Simulation summary

second transition state in the aqueous cleavage of the B-O bond of BF2-OSi(OH)3 (a cluster model of borosilicate glass) by HO2⁻ (keeping its O-O bond), 3 further explicit waters, etchant at 1 mol/L, associative path; at this point: H transfer / ωB97M-V/SMD//B3LYP-D4 / B-O Wiberg bond order (bond to the leaving group): 0.67 / intrinsic atomic orbital charge on the central B: 1.02 e / intrinsic atomic orbital charge on the leaving O: -0.82 e
third transition state in the aqueous cleavage of the B-O bond of B(OH)2-OSi(OH)3 (a cluster model of borosilicate glass) by water, 2 further explicit waters, in pure water, associative path; at this point: H transfer / ωB97M-V/SMD//B3LYP-D4 / B-O Wiberg bond order (bond to the leaving group): 0.57 / intrinsic atomic orbital charge on the central B: 0.89 e / intrinsic atomic orbital charge on the leaving O: -0.84 e
first transition state in the aqueous cleavage of the B-O bond of B(OH)F-OSi(OH)3 (a cluster model of borosilicate glass) by two HF, 3 further explicit waters, etchant at 1 mol/L, its parts already together, associative path; at this point: B-F forms and H transfer / ωB97M-V/SMD//B3LYP-D4 / B-O Wiberg bond order (bond to the leaving group): 0.97 / intrinsic atomic orbital charge on the central B: 1.03 e / intrinsic atomic orbital charge on the leaving O: -0.87 e / B-F Wiberg bond order (forming bond): 0.19
first intermediate in the aqueous cleavage of the B-O bond of BF2-OSi(OH)3 (a cluster model of borosilicate glass) by H3PO4 with H3O⁺, 3 further explicit waters, etchant at 1 mol/L, its parts already together, associative path; at this point: adduct / ωB97M-V/SMD//B3LYP-D4 / B-O Wiberg bond order (bond to the leaving group): 0.80 / intrinsic atomic orbital charge on the central B: 1.00 e / intrinsic atomic orbital charge on the leaving O: -0.91 e